Simulation summary

Formula & Space group & System & Method & Average nearest-neighbor outward relaxation at the defect site [Å] & Maximum host-atom displacement [Å] \\
\hline
Ti2WNb2C5 & R3m & neutral C vacancy (next to 6 Nb), 40-atom cell & r²SCAN & 0.050 & 0.127 \\
ZrHf$_{3}$Mg$_{3}$ & P6$_{3}$/m & neutral point defect v$_{\mathrm{Zr}}$, supercell size: 28 atoms & r²SCAN & 0.004 & 0.132 \\